Simulation summary

DFT (r2SCAN) predicts that a (001) slab of kusachiite (CuBi₂O₄) (terminated by CuO₄ over 4 Bi) has a m_loc of the uppermost Cu sites of 0.61 μ_B.

DFT (r2SCAN) predicts that the (101) Mo₂Cu₃O₉ surface (Pnma) (terminated by 2 O (out of 3 O) over Cu, 2 O (out of 3 O), Mo (out of MoO), O (out of MoO), O (out of 3 O), Mo, O (out of 3 O) and O) has a m_loc of the uppermost Cu sites of 0.67 μ_B.

DFT (r2SCAN) predicts that the (101̄0) PdCeAs surface (P6₃/mmc) (terminated by PdAs over 2 Ce) has a m_loc of the uppermost Ce sites of 1.00 μ_B.

DFT (r2SCAN) predicts that the (105) Al₅CoMn₄ surface (P4/mmm) (terminated by Al5CoMn4 over Al5CoMn4) has a m_loc of the uppermost Mn sites of 3.70 μ_B and a m_loc of the uppermost Co sites of 1.02 μ_B.

r²SCAN+rVV10 predicts that the (001) Pt₂CuF₁₂ surface (P1̄) (terminated by F over F, F and Pt) (remark: The work function lies outside the usual range, so it may be wrong) has a m_loc of the uppermost Cu sites of 0.99 μ_B.

DFT (r2SCAN) predicts that the (110) surface of antiperovskite Fe3RhN (Pm-3m) (ending in half a plane of Fe over FeRhN) has a m_loc of the uppermost Fe sites of 2.89 μ_B and a m_loc of the uppermost Rh sites of 1.12 μ_B.

DFT (r2SCAN) gives the (110) surface of Mn2GeS4 (Pnma) (ending in 2 S over GeS2) a m_loc of the uppermost Mn sites of 4.21 μ_B.

DFT (r2SCAN) gives the (001) GdNaO₂ surface (I4₁/amd) (terminated by O over NaGd) a m_loc of the uppermost Gd sites of 6.82 μ_B.